Computed values

| formula | space group | functional | remark | frequency of the lowest Γ-point optical mode (negative values denote imaginary frequencies) [cm^-1] |
|---|---|---|---|---|
| orthorhombic Hf2TiRu3Fe3Pb3 | #44 | PBEsol | - | 83.63 |
| MgSiPSb | I212121 | BEEF-vdW | - | 78.21 |
| rhombohedral Pb4SnSe3Te2 | #160 | GFN1-xTB (tight binding) | - | 30.72 |
| tetragonal Sr2MgCrO6 | #87 | PBEsol | doubtful | 43.64 |